TiMnS₄ (P2/m), 2D sheet, number of layers: 2
functional: HSE06
E_vac − E_VBM: 6.00 eV